{"formula": "gas-phase dissociative ionization e⁻ + AlMe2(CH2Ph) → AlMe2 + CH2Ph⁺ + 2 e⁻", "xc": "CCSD(T)//ωB97X-D3(BJ)", "remark": "not checked against measurements", "thermodynamic threshold energy at 0 K [eV]": 10.30}
{"formula": "rutile GeO2", "sg": "P42/mnm", "case": "Tc on Ge's site, in its lowest form at each charge", "xc": "HSE06", "remark": "the supercell may bias an open shell's anisotropy; not checked against measurements", "change in defect formation energy at -1.5% volumetric strain under hydrostatic deformation, charge state +1, Fermi level at the VBM [meV]": 103, "change in defect formation energy at +1.5% volumetric strain under hydrostatic deformation, charge state +1, Fermi level at the VBM [meV]": -100, "change in defect formation energy at -2% biaxial strain in the (001) plane for charge state +1, with the Fermi level at the VBM [meV]": 107, "change in defect formation energy at +2% biaxial strain in the (001) plane for charge state +1, with the Fermi level at the VBM [meV]": -110, "strain-induced shift in formation energy for charge state q = +1 with EF at the valence band maximum, uniaxial stress along [100], ε = -1% [meV]": 8, "strain-induced shift in formation energy for charge state q = +1 with EF at the valence band maximum, uniaxial stress along [100], ε = +1% [meV]": -22}
{"formula": "Aurivillius-phase SrBi2Ta2O9", "sg": "Cmc21", "case": "Au interstitial defect", "xc": "HSE06", "remark": "a lower state may be missing; spin-orbit coupling matters here, and is left out; less sure for a partly filled d or f shell; the host's gap is unsure; this method missed its lab check", "(3+/1+) defect level above the top of the valence band [eV]": 1.63, "(3+/1+) defect level below the bottom of the conduction band [eV]": 2.12}
{"formula": "Rh(111) (clean)", "case": "band of the antisymmetric deformation of CH3 bonded to two Rh (the lower in wavenumber of 2 such; one mode per cell) at the reacting site after the step AlMe3 → AlMe2* + Me*, simulation cell of 1.0 nm²", "xc": "PBEsol", "remark": "such values missed their lab check in r2SCAN+rVV10; the product may have lower forms", "harmonic wavenumber [cm-1]": 1160}
{"formula": "cubic Ge", "sg": "Fd-3m", "case": "substitutional Ag on the Ge site at a perfect screw dislocation, Burgers vector 1/2⟨110⟩, line along ⟨110⟩, core structure: glide set, reconstructed with a double period, one defect per 16.1 Å of line", "xc": "r2SCAN", "remark": "this method missed its lab check in Si", "binding energy to the dislocation in charge state 0 (positive = attractive) [eV]": 1.38}
{"formula": "single H2S molecule on freestanding graphene with a pore formed by removing two fused rings (ten carbons) and capping each of the 8 edge atoms with one H", "case": "bound by physisorption", "xc": "r2SCAN+rVV10", "minimum distance between H of the molecule and C of the sheet [Å]": 2.85, "minimum distance between S of the molecule and C of the sheet [Å]": 3.69, "longest S–H bond, molecule [Å]": 1.343, "greatest distance by which a membrane atom is displaced [Å]": 0.39, "total spin magnetic moment [Bohr magnetons]": 0.00}
{"formula": "CH3CHOH adsorbed on Mo(110) precovered with 2.3 (Cp) per nm²", "case": "1.75 nm² cell", "xc": "rev-vdW-DF2", "remark": "this method missed its lab check on clean surfaces; the clean surface's cell may differ in width", "ΔΔE_ads vs. clean surface (positive = weaker binding) [eV]": 0.17}
{"formula": "gas-phase dissociative electron attachment e⁻ + Hf(OMe)4(py) → Hf(OMe)3(py) + OCH3⁻", "case": "py: pyridine", "xc": "ωB97M-V//ωB97X-D3(BJ)", "remark": "not checked against measurements", "thermodynamic threshold energy at 0 K [eV]": 2.89}
{"formula": "amorphous InGaZnO4", "case": "In atom (with a share of the trapped electrons; neighbours O at 2.10, 2.17, 2.21 and 2.33 Å; H at 1.93 Å; nearest metal In at 2.98 Å; 1.68 Å from the defect) at an O vacancy holding one H (charge -1; as H on metal; the missing O was bonded to 3 In; nearest metals In at 1.7 Å, In at 1.8 Å, In at 2.2 Å, Zn at 3.1 Å and In at 3.2 Å)", "xc": "r2SCAN", "remark": "such values missed their lab check, which had only other elements; a learned potential made the glass; it may ionize in a larger cell; metals trap two of the electrons, and in HSE06 such forms are almost never as stable as charge +1; the sign means little, as η is near 1", "QCC C_Q for In-115 [MHz]": 218, "electric field gradient asymmetry parameter": 0.85}
{"formula": "Mo(110)/amorphous SiO2/Mo(110) with an excess of 1.8 O atoms nm⁻²", "case": "Mo atom (bonded to 1 C at 2.20 Å, 1 Si at 2.58 Å and 8 Mo at 2.58 to 3.19 Å; bonded to the added C; in the electrode's outer plane) at C on O's site (1.4 Å outside the electrode's outer plane) in a stack", "xc": "r2SCAN", "remark": "one small model of the interface; the stack has a lower, rebuilt form", "Bader partial charge q of molybdenum (ground state) [e]": 0.34}
{"formula": "indium zinc oxide (amorphous, 1 In per 5 Zn)", "case": "In atom (bonded to 5 O; to 4 O without the defect; 2.91 Å from the defect) at interstitial H (charge -1; as a hydroxyl; nearest metals Zn at 2.4 Å, Zn at 2.4 Å, In at 2.6 Å, Zn at 2.7 Å and In at 2.9 Å)", "xc": "r2SCAN", "remark": "not checked against measurements; a learned potential made the glass; it may ionize in a larger cell; metals trap two of the electrons, and in HSE06 such forms are almost never as stable as charge +1; without the cell's charged background, about 0.2 eV higher per unit of positive charge; with the core hole its sign may differ", "In 1s binding energy shift in the initial-state approximation, relative to the In mean in the pristine film [eV]": 0.15, "initial-state In 1s core-level binding energy shift relative to the same atom in the defect-free structure [eV]": -0.18}
{"formula": "tetragonal TiAl", "sg": "P4/mmm", "case": "Cl interstitial defect, most favorable site, Cl coordination: 1 Al + 4 Ti, host Al off-lattice", "xc": "r2SCAN", "remark": "run without spin, though r2SCAN would give the crystal moments", "net Bader charge of chlorine [e]": -1.35, "chlorine atomic volume V from Bader partitioning [Å^3]": 17.2}
{"formula": "fluorinated In2O3(111) surface of the bixbyite phase at a F coverage of 3.4 nm⁻²", "case": "ligand transfer F* + Ga(NMe2)3 → NMe2* + GaF(NMe2)2, which hands NMe2 to a top In atom (originally bonded to 3 O and 3 F), cell area 1.78 nm²", "xc": "r2SCAN+rVV10", "remark": "not checked against measurements", "ΔEr between separated reactants and separated products, surface in its lowest-lying structure found [eV]": 0.06}
{"formula": "monoclinic HfO2", "case": "H–Ca complex (H_i–Ca_Hf), total spin moment of 0 μB in the +1 charge state and 1 μB in the 0 charge state, with a metastable structure in the 0 charge state", "xc": "DD-r2SCAN", "remark": "one charge is never the lowest (negative U); the carrier changes its orbital on the way; one vibration describes it poorly; the host also self-traps holes; such barriers missed their lab check, and real ones can be far lower", "classical activation energy for hole capture at charge 0, from the CC diagram [eV]": 0.75}
{"formula": "bare m-ZrO2(-111) surface", "case": "C atom (bonded to 2 H, C and Zn) of intact adsorbed ZnEt2, surface concentration Γ = 0.75 nm⁻²", "xc": "HSE06 ΔSCF on r2SCAN+rVV10 geometries", "remark": "its lab check passed, but had no case like this", "binding energy Eb of the carbon 1s level with respect to the vacuum level of the surface without adsorbates (calibrated to one measured line) [eV]": 288.72}
{"formula": "amorphous CaMgSi2O6", "case": "one He atom, at one cell's bottleneck, in a ring of 1 Ca, 2 Mg, 3 Si and 6 O atoms, centred 1.65 Å from the nearest atom of the undisturbed glass, closest contact He to Ca 2.12 Å", "xc": "r2SCAN+rVV10", "remark": "a learned potential made the glass; bonds of the glass change", "length of the jump through the saddle point [Å]": 4.0, "greatest start-to-end displacement of an atom of the glass matrix in the activated hop [Å]": 0.2, "activation energy for that single hop out of the shallower well (coarser computational settings) [eV]": 0.36, "hopping barrier for that one jump from its deeper minimum, using coarser settings [eV]": 0.74}